Simulation summary

Compound, Symmetry, Method, Result
CuSr2Ge2Si, "Fmmm, No. 69", r2SCAN, bare plasma frequency ω_pl 1.69 eV; root-mean-square Fermi velocity 4.29 ×10⁵ m/s; ρ·λ 77.3 ×10⁻¹⁶ Ω m²; lowest free-carrier plasma energy 1.26 eV; maximum Drude plasma frequency 1.92 eV; resistivity–mean free path product along the best axis 59.2 ×10⁻¹⁶ Ω m²
ordered Sr0.2Ca0.8Pd, "P4/mmm, No. 123", r2SCAN, interband imaginary permittivity ε″ at 0.5 eV 28; interband imaginary permittivity ε″ at 0.75 eV 40; interband imaginary permittivity ε″ at 1 eV 55; interband imaginary permittivity ε″ at 1.25 eV 34; interband imaginary permittivity ε″ at 1.5 eV 20; interband imaginary permittivity ε″ at 2 eV 8.3
VN2F4, "P2/m, No. 10", r2SCAN+U+rVV10, Pugh ratio (K/G) 2.08; longitudinal sound velocity v_L 3.30 km s⁻¹; shear sound velocity 1.79 km s⁻¹; Debye-averaged speed of sound 2.00 km s⁻¹; Debye characteristic temperature 242 K; minimal lattice thermal conductivity (k_min) 0.63 W m-1 K-1
FeSeO4Cl, "P4/nmm, No. 129", r2SCAN+U, Fe 3d orbital occupancy per atom 5.7; barycentre of the filled part of the Fe 3d band referenced to the valence band edge E_v -5.66 eV; Se 4p orbital occupancy per atom 1.4; barycentre of the filled part of the Se 4p band referenced to the valence band edge E_v -5.61 eV; Cl 3p orbital occupancy per atom 5.6; barycentre of the filled part of the Cl 3p band referenced to the valence band edge E_v -1.08 eV
In2CuSe3S, "P1, No. 1", r2SCAN+rVV10, single-crystal elastic constant C24 0.5 GPa; single-crystal elastic constant C25 0.6 GPa; single-crystal elastic constant C26 -2.8 GPa; single-crystal elastic constant C34 0.7 GPa; single-crystal elastic constant C35 1.2 GPa; single-crystal elastic constant C36 -0.9 GPa
Ni2Fe3, "Pmna, No. 53", r2SCAN, Fe 3d orbital occupancy per atom 6.7; occupied Fe 3d band centre relative to E_F -2.84 eV; Ni 3d orbital occupancy per atom 8.8; occupied Ni 3d band centre relative to E_F -2.41 eV
RhPtLi4O6, "C2, No. 5", r2SCAN, formation energy relative to the convex hull 9 meV/atom; E_coh per atom 4.40 eV/atom; mass density 6.41 g/cm3; ΔE_f with SOC -1.541 eV/atom
C13H14Cl2N2Pb, "P21/m, No. 11", r2SCAN+rVV10, V_zz(N) -7.69 ×10²¹ V/m²; electric field gradient asymmetry η at the nitrogen nucleus 0.19; N quadrupolar coupling constant C_Q (absolute value) 3.80 MHz; highest nuclear quadrupole resonance frequency of nitrogen 3.03 MHz; V_zz(Pb) 4.33 ×10²¹ V/m²; electric field gradient asymmetry η at the lead nucleus 0.11